First-principles data

Task: estimate the r2SCAN+D3(BJ) result for a 2D slab of monoclinic VPt2SSe5 (space group Cm, No. 8) (2 monolayers) (remark: doubtful).
Answer: E_vac − E_CBM 5.16 eV

Q: What does HSE06 give for a (010)-oriented monoclinic Ag2PdF4 surface (space group P2_1/c, No. 14) (8.7-Å-thick slab)?
A: The E_vac − E_CBM is 4.01 eV.

Task: estimate the HSE12 result for a (010)-oriented monoclinic Bi4SeTe5 surface (space group C2/m, No. 12) (8.7-Å-thick slab).
Answer: E_vac − E_CBM 4.66 eV

Task: estimate the HSE06 result for a (110)-oriented triclinic Cs2ThH2S4 surface (space group P-1, No. 2) (6.5-Å-thick slab).
Answer: E_vac − E_CBM 1.80 eV